Computed values

compound  space group  case  functional  first inflection of the S K edge with a whole hole [eV]  first peak of the S K edge with a whole hole [eV]  cross-section at the first peak of the S K edge with a whole hole [Mb]  tallest peak of the S K edge with a whole hole [eV]
AuCrS2  P63/mmc  element: S, hole: whole  r2SCAN, with a whole hole  2470.4  2472.7  0.119  2479.4